Computed values

crystal; symmetry; system; method; result
ordered Cd0.25Mg0.25Zn0.5Te; Pmm2; +3% [010] uniaxial strain; PBE; "lattice parameter a 4.492 Å; lattice parameter b 9.244 Å; lattice parameter c 6.307 Å; crystal density 4.932 g/cm³; mean nearest-neighbor separation 2.737 Å; shortest bond length from Cd to its first coordination sphere 2.847 Å"
B2NP; Pmm2; pressure: 1.5 GPa; rev-vdW-DF2; "lattice parameter a 2.825 Å; lattice parameter b 6.713 Å; lattice parameter c 5.043 Å; crystal density 2.313 g/cm³; mean nearest-neighbor separation 1.561 Å; shortest bond length from B to its first coordination sphere 1.456 Å"